Simulation summary

[hybrid DFT (HSE06)] GaB₃As₃Sb (space group P3m1): electron effective mass = 0.28 m_e